Computed values

With PBEsol, we obtain for 2H-zinc monosulfide (started as wurtzite) an energy relative to the P63mc (form 1) structure of 1.87 meV/atom.